Calculated properties

formula	space group	case	theory	remark	result
trigonal Ta$_2$VSi$_3$C$_6$	P3m1	N$_\text{C}$ (next to 3 Si and 1 V), 4.17% N	r2SCAN+D3(BJ)-ATM	doubtful	net spin moment of the cell 3.373 μB
GaAlO3	R32	N substituting for O (site 1 of 2), 1 in 24	LAK	-	net spin moment of the cell 1 μB; largest spin moment on one atom 0.574 μB
rhombohedral GaP	R$\bar{3}$m	P$_\text{i}^{×}$, 28-atom cell	r2SCAN+D3(BJ)	-	net spin moment of the cell 1 μB; largest spin moment on one atom 0.169 μB
monoclinic GeSi$_2$N$_4$	P2$_1$/m	C$_\text{N}$ (site 3 of 4), 1 in 16	DFT (LDA)	-	net spin moment of the cell 1 μB; largest spin moment on one atom 0.346 μB
rhombohedral K$_4$HgP$_2$	R$\bar{3}$m	Ba$_\text{K}$ (9-fold site), under +0.8% of biaxial strain in the (0001) plane, 25% Ba	DFT-HSE06	doubtful	net spin moment of the cell 0.481 μB; largest spin moment on one atom 0.039 μB
CrAlO2Cl2	Pmm2	Mn substituting for Cr, 1 in 4	rev-vdW-DF2	-	net spin moment of the cell 13 μB; largest spin moment on one atom 3.748 μB
MgSeO4	Cmcm	V substituting for Se, 1 in 6	AM05	-	net spin moment of the cell 1 μB; largest spin moment on one atom 0.193 μB
Bi2AlFeO6	R3	Cd substituting for Fe, 1 in 4	DFT-PBE	not the ground state	net spin moment of the cell 14 μB; largest spin moment on one atom 3.901 μB
monoclinic CdMg$_2$ZnO$_4$	Pm	V$_\text{Mg}^{×}$ (site 2 of 2), 32-atom cell	DFT-PBEsol	-	net spin moment of the cell 2 μB; largest spin moment on one atom 0.322 μB
trigonal WMoSe$_3$Te	P3m1	Br$_\text{Se}$ (site 1 of 3), 1 in 12	DFT-PBE	doubtful	net spin moment of the cell 0.125 μB; largest spin moment on one atom 0.044 μB
SnGeSiN4	Pm	neutral Sn vacancy (site 1 of 2), 28-atom cell	DFT-r2SCAN	-	net spin moment of the cell 4 μB; largest spin moment on one atom 0.699 μB
tetragonal ReSTe	I$\bar{4}$m2	V$_\text{S}^{×}$, 24-atom cell	DFT-PBE	doubtful	net spin moment of the cell 0.300 μB; largest spin moment on one atom 0.247 μB